The O atom (of those within 4 Å) whose 1s level changes most at an O vacancy (charge +2) in amorphous InGaZnO4 was studied in LAK with a full core hole on r2SCAN geometries (remark: such values missed their lab check; a learned potential made the glass; some sites include a lasting rearrangement of the glass), where its centroid of the O K-edge absorption (over 528 to 548 eV, with 1 eV broadening, calibrated to ZnO's measured peak, mean over the 7 sites where it's bonded to 1 In and 2 Ga) equals 538.55 eV, its centroid of the O K-edge absorption (over 528 to 548 eV, with 1 eV broadening, calibrated to ZnO's measured peak, mean over the 8 sites where it's bonded to 1 In, 1 Ga and 1 Zn) equals 538.51 eV, its centroid of the O K-edge absorption (over 528 to 548 eV, with 1 eV broadening, calibrated to ZnO's measured peak, mean over the 11 sites where it's bonded to 1 In, 1 Ga and 2 Zn) equals 538.33 eV, its shift of the onset of the O K-edge absorption (relative to the same atom without the defect, mean over 71 sites) equals -0.09 eV and its shift of the onset of the O K-edge absorption (relative to the same atom without the defect, lowest of 71 sites) equals -0.96 eV.
The O atom (of those within 4 Å) whose 1s level changes most at an O vacancy (charge 0) in amorphous multicomponent oxide with In, Ga and Zn cations in a mole ratio of 5:1:3 was studied in LAK with a full core hole on r2SCAN geometries (remark: such values missed their lab check; a learned potential made the glass; some sites may ionize in a larger cell; some sites aren't minima in HSE06), where its centroid of the O K-edge absorption (over 528 to 548 eV, with 1 eV broadening, calibrated to ZnO's measured peak, mean over 21 sites) equals 538.35 eV, its centroid of the O K-edge absorption (over 528 to 548 eV, with 1 eV broadening, calibrated to ZnO's measured peak, lowest of 21 sites) equals 537.96 eV, its centroid of the O K-edge absorption (over 528 to 548 eV, with 1 eV broadening, calibrated to ZnO's measured peak, highest of 21 sites) equals 538.82 eV, its scatter (1σ) of the centroid of the O K-edge absorption (over 21 sites) equals 0.25 eV, its centroid of the O K-edge absorption (over 528 to 548 eV, with 1 eV broadening, calibrated to ZnO's measured peak, mean over the 6 sites where it's bonded to 2 In and 1 Ga) equals 538.33 eV and its centroid of the O K-edge absorption (over 528 to 548 eV, with 1 eV broadening, calibrated to ZnO's measured peak, mean over the 5 sites where it's bonded to 3 In and 1 Zn) equals 538.15 eV.
A random O atom in amorphous multicomponent oxide with In, Ga and Zn cations in a mole ratio of 2:1:3 (defectless) was studied in r2SCAN with half a core hole (remark: such values missed their lab check; a learned potential made the glass), where its centroid of the O K-edge absorption (over 528 to 548 eV, with 1 eV broadening, calibrated to ZnO's measured peak, mean over the 5 sites where it's bonded to 2 In, 1 Ga and 1 Zn) equals 538.92 eV, its centroid of the O K-edge absorption (over 528 to 548 eV, with 1 eV broadening, calibrated to ZnO's measured peak, mean over the 8 sites where it's bonded to 2 In and 2 Zn) equals 538.50 eV, its centroid of the O K-edge absorption (over 528 to 548 eV, with 1 eV broadening, calibrated to ZnO's measured peak, mean over the 6 sites where it's bonded to 3 In and 1 Zn) equals 538.41 eV, its centroid of the O K-edge absorption (over 528 to 548 eV, with 1 eV broadening, calibrated to ZnO's measured peak, mean over the 4 sites where it's bonded to 1 In, 1 Ga and 1 Zn) equals 538.63 eV, its centroid of the O K-edge absorption (over 528 to 548 eV, with 1 eV broadening, calibrated to ZnO's measured peak, mean over the 11 sites where it's bonded to 1 In, 1 Ga and 2 Zn) equals 538.77 eV and its centroid of the O K-edge absorption (over 528 to 548 eV, with 1 eV broadening, calibrated to ZnO's measured peak, mean over the 4 sites where it's bonded to 1 In and 3 Zn) equals 538.84 eV.